DFT results

Sc2TeS in R3m, +2% biaxial strain in the (11-20) plane; r²SCAN+SOC (remark: doubtful: the average over energy may be far from the value at the Fermi level itself, and can even change the other way); electronic DOS in a window of about ±0.2 eV centered on the Fermi energy: 0.222 states/eV per atom
In2Ga2S3Se in R3m, (0001) in-plane biaxial strain of +2%, no out-of-plane cell relaxation; optB88-vdW; theoretical minimum direct band gap: 0.288 eV
Mo2N in P-31m, at the lattice parameters of Ta2N; HSE06; electronic DOS in a window of about ±0.2 eV centered on the Fermi energy: 0.493 states/eV per atom
YScInN3 in Imm2; mBEEF; me*: 0.45 m_e